We ran r2SCAN on monoclinic YGa4N5 (C2/m) and found that its calculated band gap E_g is 1.95 eV.
As measured, Si0.5Ge0.5 (alloy, amorphous) has an optical gap of 1.45 eV (film, hydrogenated a-Si,Ge:H, about 50 at.% Ge, glow discharge, Tauc plot). We ran LDA on SiGe (C2/c) and found that its calculated band gap E_g is 0.00 eV.
When rhombohedral Sc2BiAlO6 (R3) is calculated with PBEsol0, the calculated band gap E_g is 4.30 eV.
We ran PBEsol on orthorhombic PZT 50/50 (Pmm2) (ε_biax = +0.75% in the (010) plane) and found that its calculated band gap E_g is 2.29 eV.
We ran r2SCAN on trigonal Cu2ZnSiO4 (P-3m1) and found that its calculated band gap E_g is 0.00 eV.
When orthorhombic SnSi2Ge3 (Imm2) (ε_biax = -2.4% in the (001) plane) is calculated with PBE (remark: doubtful: the gap is so narrow that the bands may be crossed or inverted), the calculated band gap E_g is 0.14 eV.
We ran optB88-vdW on trigonal In2GaAs3 (P3m1) (lattice parameters set to In2GaP3 values) and found that its calculated band gap E_g is 0.17 eV.
We ran r2SCAN on monoclinic HfRu2NiSi4 (Pm) and found that its calculated band gap E_g is 0.00 eV.
As measured, unstrained Cu2O (Pn-3m) has a band gap of 2.1 eV (298 K). When cuprite (cuprous oxide) (+3% strain applied along the [111] axis) is calculated with PBE0, the calculated band gap E_g is 2.56 eV.
When K4Cd2CS2 (P4/mmm) is calculated with revPBE, the calculated band gap E_g is 0.00 eV.
We ran WC on orthorhombic ZrTiSiGe (Pmm2) and found that its calculated band gap E_g is 0.00 eV.
In the lab, ZrO2 (cubic fluorite, Fm-3m) at ambient pressure shows a band gap of 5.8 eV (indirect). We ran GW (G0W0 from LDA) on cubic ZrO2 (Fm-3m) (at 12 GPa) and found that its calculated band gap E_g is 5.19 eV.